Task: estimate the one-shot HSE06 on r²SCAN+rVV10 orbitals and geometries result for an m-HfO$_2$ (001) slab in vacuum (P21/c, 6 cation layers) (2×1 cell, bare faces, 2 lutetium in place of hafnium and 1 oxygen vacancy per 53 Å² cell, dopants in the middle layers) (remark: not checked against measurements).
Answer: solution energy of Lu taking up bixbyite Lu$_2$O$_3$ and giving off monoclinic HfO$_2$ 0.770 eV per Lu

Task: estimate the LDA on r²SCAN+rVV10 geometries result for a t-ZrO$_2$ (101) slab in vacuum (P42/nmc, 6 cation layers) (indexed to lattice parameters 3.6, 3.6 and 5.2 Å, clean slab, each 45 Å² surface cell containing 1 O vacancy and 2 Lu on second-cation-layer Zr sites) (remark: not checked against measurements).
Answer: solution energy of Lu taking up bixbyite Lu$_2$O$_3$ and giving off monoclinic ZrO$_2$ -0.439 eV per Lu and change in vacuum-level discontinuity on dopant incorporation (surface near the dopants minus remote surface) -0.89 eV

Q: What does r²SCAN on r²SCAN+rVV10 geometries give for an m-Hf$_{0.5}$Zr$_{0.5}$O$_2$ ($\bar{1}$11) slab in vacuum (P21/c, 6 cation layers) (alternating Hf/Zr cation planes, unpassivated, 2 Lu_Hf + 1 V_O per 44 Å² surface cell, dopants in the subsurface (second) cation layer) (remark: not checked against measurements; includes a move of the O vacancy to the surface)?
A: The solution energy of Lu taking up bixbyite Lu$_2$O$_3$ and giving off monoclinic HfO$_2$ is 0.214 eV per Lu and the change in vacuum-level discontinuity on dopant incorporation (surface near the dopants minus remote surface) is -0.75 eV.

Q: What does r²SCAN on r²SCAN+rVV10 geometries give for an unsupported (110) slab of rutile TiO$_2$ (space group P42/mnm) containing 6 cation layers (2×1 cell, bare faces, 2 lutetium in place of titanium and 1 oxygen vacancy per 38 Å² cell, dopants in the middle layers) (remark: not checked against measurements)?
A: The solution energy (taking up bixbyite Lu2O3 and giving off rutile TiO2) is 1.214 eV per Lu and the abs. change in face-to-face E$_{vac}$ offset (doped vs. undoped) is 0.91 eV.

Task: estimate the one-shot HSE06 on r²SCAN+rVV10 orbitals and geometries result for a (10$\bar{1}$0) slab in vacuum with 6 cation layers cleaved from bulk wurtzite AlN (space group P6_3mc) (p(3×2), clean surfaces, 1 Lu on Al sites per 92 Å², dopants one cation layer below the surface) (remark: not checked against measurements).
Answer: solution energy (taking up rock-salt LuN and giving off wurtzite AlN) 1.461 eV per Lu